Simulation summary

When CaLaCo$_{4}$P$_{4}$ in P4/mmm is calculated with HISS, the density of states within about 0.4 eV of the Fermi level is 0.330 states/eV per atom, the spin polarisation near the Fermi level is 4.94 % and the largest spin moment on one atom is 0.967 μB.

We ran r2SCAN meta-GGA on Ca$_{4}$In$_{3}$ in R$\bar{3}$ and found that its density of states within about 0.4 eV of the Fermi level is 0.470 states/eV per atom.